{"formula": "a-InGaZnO (In:Ga:Zn = 3:1:2)", "case": "In atom (bonded to 6 O; to 5 O without the defect; 2.96 Å from the defect) at interstitial H (charge -1; as a hydroxyl; nearest metals In at 2.6 Å, In at 2.7 Å, In at 3.0 Å, In at 3.0 Å and In at 3.1 Å)", "xc": "HSE06 on r2SCAN geometries", "remark": "such values missed their lab check, which had only other elements; a learned potential made the glass; the structure isn't a minimum in HSE06; it may ionize in a larger cell; metals trap two of the electrons, and in HSE06 such forms are almost never as stable as charge +1; includes a lasting rearrangement of the glass", "¹¹⁵In quadrupole coupling C_Q (eQV_zz/h) [MHz]": 125}
{"formula": "clean CoSi₂(111) surface with Si–Co–Si trilayer termination", "case": "Cl atom (bonded to Si and Co of the surface) of reacted TiCl4 (split into Cl3Ti (on Co and Si) and Cl (on Co and Si)), coverage 0.91 × 10¹⁴ cm⁻²", "xc": "RPBE ΔSCF on r2SCAN+rVV10 geometries", "remark": "not checked against measurements; other products may be lower", "Cl 2p3/2 binding energy plus the adsorbate-free surface's work function minus the 2p3/2 binding energy of Cl bonded to Ti in gaseous TiCl₄ [eV]": -1.92}
{"formula": "adatom of Se on free-standing puckered monolayer SnSe", "xc": "hybrid DFT (HSE06)", "remark": "such values missed their lab check", "(+2/0) level relative to the valence band maximum [eV]": -0.07, "(+2/0) level's depth below the conduction band minimum [eV]": 1.67, "ε(+2/0) − E_vac [eV]": -4.84, "(0/-2) level relative to the valence band maximum [eV]": 1.09, "(0/-2) level's depth below the conduction band minimum [eV]": 0.51, "ε(0/-2) − E_vac [eV]": -3.69}
{"formula": "H/O/TiN(111) with a full O layer on the next-layer N sites and an H:O ratio of 1:3, H sitting on O", "case": "reaction OH* + BuPO3H2 → O2P(OH)Bu* + H2O (BuPO3H2 = butylphosphonic acid), 0.93 nm² supercell", "xc": "RPBE//r2SCAN+rVV10", "remark": "r2SCAN+rVV10 missed its lab check on barriers; from a constrained structure, not a true saddle", "energy barrier with respect to the adsorbed state [eV]": 3.04, "TS energy relative to separated reactants [eV]": 2.36}